formula & symmetry & functional & result & measured \\
\hline
GaSe & C2/m & r2SCAN+rVV10 & crystallographic density Dx 4.74 g/cm³; energy above the convex hull of competing phases 80 meV per atom; E_coh 3.46 eV atom⁻¹ & GaSe (hexagonal, P63/mmc): density 5.03 g/cm³ \\
Ir₆GeP₂ & P-3m1 & DFT (r2SCAN) & crystallographic density Dx 16.13 g/cm³; energy above the convex hull of competing phases 47 meV per atom; E_coh 6.28 eV atom⁻¹; density of states at the Fermi level 0.45 per eV per atom & - \\
ThB₂P₂O₁₀ & Cc & DFT (r2SCAN) & crystallographic density Dx 3.55 g/cm³; energy above the convex hull of competing phases 54 meV per atom; E_coh 6.37 eV atom⁻¹ & - \\
SnI2 & P-3m1 & r2SCAN+rVV10 & crystallographic density Dx 5.07 g/cm³; energy above the convex hull of competing phases -187 meV per atom; E_coh 2.65 eV atom⁻¹ & SnI2 (C2/m): cohesive energy 168 kcal/mol (298 K); SnI2 (monoclinic, C2/m): density 5.21 g/cm³ \\
BeP₂O₆ & Cc & r2SCAN+rVV10 & crystallographic density Dx 2.10 g/cm³; E_coh 5.62 eV atom⁻¹ & - \\
LiCa2Pt & Fm-3m & DFT (r2SCAN) & crystallographic density Dx 5.12 g/cm³; energy above the convex hull of competing phases 83 meV per atom; E_coh 3.40 eV atom⁻¹; density of states at the Fermi level 0.66 per eV per atom & - \\
Y₂MgCBr₄ & R-3m & r2SCAN+rVV10 & crystallographic density Dx 4.50 g/cm³; energy above the convex hull of competing phases 2 meV per atom & - \\
HgCd & P6/mmm & DFT (r2SCAN) & crystallographic density Dx 10.33 g/cm³; energy above the convex hull of competing phases 33 meV per atom; E_coh 0.74 eV atom⁻¹; density of states at the Fermi level 0.29 per eV per atom & - \\